Calculated properties

Task: estimate the HSE06 result for the (Ti_Hf + F_O) complex in HfO₂ [Pca2₁, no. 29] (charge -1, spin 1, on the O site with 3 Hf at a mean 2.10 Å, about C1 symmetry, nucleus: Hf with 7 O at 2.06 to 2.22 Å, 3.37 Å from the atom with the most spin) (remark: the electron may be partly the host's own).
Answer: net spin on the atom (in its Voronoi cell) 0.008 electrons and net d spin on the atom (in its PAW sphere) 0.007 electrons

Q: What does HSE06-D3(BJ)//r2SCAN+rVV10 give for a neutral Te atom on Si's site in clean Si(001)-2×1, with its top layer of As (2.36 nm² cell) (remark: r2SCAN+rVV10 missed its lab check)?
A: The segregation energy from the ninth atomic layer to the second atomic layer (negative if favourable) is -0.89 eV, the segregation energy from the ninth atomic layer to the third atomic layer (between the dimer rows) (negative if favourable) is -0.06 eV and the segregation energy from the ninth atomic layer to the sixth atomic layer (negative if favourable) is -0.02 eV.

Task: estimate the RPBE//rev-vdW-DF2 result for IrCl(CO)₃ on the Si-terminated IrSi(011) surface (axes b < a < c) with a precoverage of 7.6 I per nm² (surface cell area 1.57 nm²) (remark: the same calculation in rev-vdW-DF2 missed its lab check on clean surfaces).
Answer: adsorption energy (negative if bound) 0.30 eV

Q: What does a mean-field microkinetic model on r2SCAN+rVV10//rev-vdW-DF2 (worse than guessing on published processes) give for thermal ALD of Ir on Ir(100) from Ir(acac)(CO)2, then O3, then H2 (doses: 10 Pa for 2 s then 100 Pa for 10 s then 100 Pa for 10 s, with 5 s purges, acac: acetylacetonate) (remark: this model missed its lab check; the model has no sink for the precursor's carbon, so any that stays limits growth)?
A: The lowest temperature of the ALD window (scanned from 50 to 400 °C) is 50 °C.

Q: What does B2GP-PLYP-D3(BJ)//ωB97X-D3(BJ) give for the gas-phase ion-pair formation e⁻ + ScCl2(NHtBu) → ScCl(NHtBu)⁺ + Cl⁻ + e⁻ (remark: not checked against measurements)?
A: The thermochemical threshold energy at 0 K is 7.60 eV.

Task: estimate the r²SCAN result for rock salt AlN with Zn on 25% of the cation sites and Mo on 8.33% of the cation sites (stress-free, one quasi-random Al32Zn12Mo4N48 cell) (remark: not checked against measurements).
Answer: lattice constant a 4.153 Å

Task: estimate the ωB97X-D3(BJ) result for an intermediate in the oxidative addition reaction RuCl₂(CO)₂ + CH₄ → RuH(CH₃)Cl₂(CO)₂ in the gas phase (S = 0, new bonds formed and old bonds not yet broken).
Answer: entropy at 298 K and 1 bar relative to the separated reactants -124.0 J/(mol K) and total Hirshfeld charge on the first reactant's atoms -0.12 e

Q: What does rev-vdW-DF2 give for an adatom of H on free-standing monolayer ZrNCl (β) (remark: depends on the cell's size; a carrier spreads over the cell; the same atoms are lower as another defect; not checked against measurements)?
A: The binding energy of the free neutral atom to the sheet (positive if bound) is 0.37 eV.

Q: What does HSE06 ΔSCF on r2SCAN geometries give for an In atom (with a share of the trapped electrons; neighbours O at 2.19 and 2.22 Å; nearest metal Ga at 3.28 Å; 2.49 Å from the defect) at an O vacancy holding one H (charge -1; as H on metal; the missing O was bonded to 1 In and 2 Ga; nearest metals Ga at 1.8 Å, Ga at 2.0 Å, In at 2.5 Å, Zn at 3.3 Å and Ga at 3.4 Å) in amorphous indium gallium zinc oxide with an atomic ratio of In:Ga:Zn = 1:4:1 (remark: not checked against measurements; a learned potential made the glass; it may ionize in a larger cell; metals trap two of the electrons, and in HSE06 such forms are almost never as stable as charge +1; without the cell's charged background, about 0.2 eV higher per unit of positive charge)?
A: The core-level In 3d binding-energy shift (relative to its element's mean in the defect-free film) is -1.15 eV.

Q: What does HSE06 on r2SCAN geometries give for an O atom (bonded to 3 In and 1 Ga; 2.86 Å from the defect) at an O vacancy (charge 0; the missing O was bonded to 4 In; nearest metals In at 1.7 Å, In at 2.3 Å, In at 2.6 Å, In at 2.7 Å and Ga at 2.9 Å) in amorphous oxide of In and Ga in the atomic ratio 3:1 (remark: such values missed their lab check; a learned potential made the glass; it may ionize in a larger cell)?
A: The quadrupole coupling C_Q of ¹⁷O is 3.59 MHz.

Q: What does r²SCAN give for vacancy-assisted zirconium migration in MoN [Pnma, no. 62] (on the Mo site, paired with a V_Mo, axes b < c < a) (remark: a structure wasn't relaxed in its final electronic state)?
A: The Bader charge of Zr (at the transition state) is 2.03 e, the magnetic moment of Zr (at the transition state) is 0 μB, the relaxation volume (at the transition state) is 3.1 Å³, the shortest Zr-N distance (at the transition state) is 2.19 Å and the shortest Zr-Mo distance (at the transition state) is 2.77 Å.

Task: estimate the ωB97M-V/SMD//B3LYP-D4 result for F⁻ attack on a Ge(SiH₃)₃-OH cluster representing SiGe with Ge–O bond rupture in aqueous medium (1 M etchant, 3 more waters treated explicitly, associative channel) (remark: this method missed its lab check; no saddle was found, so a constrained structure stands in for it).
Answer: Gibbs energy of the first transition state relative to the separated reactants (Ge-F forms, 25 °C) 62.0 kJ/mol

Task: estimate the HSE06 on r2SCAN geometries result for Mo_i at the Frank partial (vacancy type) in Si [Fd3̄m, no. 227] (Burgers vector 1/3⟨111⟩, line along ⟨110⟩, fault plane (111), core structure: 5/7 ring, with every atom fourfold, one defect per 15.4 Å of line) (remark: not checked against measurements).
Answer: most stable charge state (at the core, Fermi level at mid-gap) 0.00 e, most stable charge state (in the bulk, Fermi level at mid-gap) 0.00 e, transition level above the bulk valence band (+1/0, at the core) 0.40 eV and transition level above the bulk valence band (+1/0, in the bulk) 0.31 eV

Q: What does r²SCAN give for Ru [Fm3̄m, no. 225] ([221] tensile deformation with full transverse and shear relaxation) (remark: not checked against measurements; approximate; only a few wavevectors were tested)?
A: The true stress at the first instability (by a soft phonon) is 20.9 GPa and the engineering tensile strain at the first instability is 4.4 %.

Q: What does DD-r2SCAN give for N_B in c-BN (N↑ − N↓ equivalent to 0 μB at q = +2 and 1 μB at q = +1) (remark: such values missed their lab check)?
A: The relaxation energy (charge +2, from the geometry of charge +1) is 1.50 eV, the Huang Rhys factor (charge +2, from the geometry of charge +1) is 17, the effective phonon energy (charge +2, along the +2/+1 configuration coordinate) is 86 meV, the relaxation energy (charge +1, from the geometry of charge +2) is 3.06 eV, the Huang Rhys factor (charge +1, from the geometry of charge +2) is 35 and the effective phonon energy (charge +1, along the +2/+1 configuration coordinate) is 86 meV.

Task: estimate the r2SCAN+rVV10 result for C₂H₄ on the 2×1 reconstructed Ge(100) surface terminated by one H per dimer atom (coverage 0.78 per nm², reacted: C2H5 (with H from the surface, on Ge)) (remark: not checked against measurements; other products may be lower).
Answer: reactive adsorption energy from the gas (negative if exothermic) -1.53 eV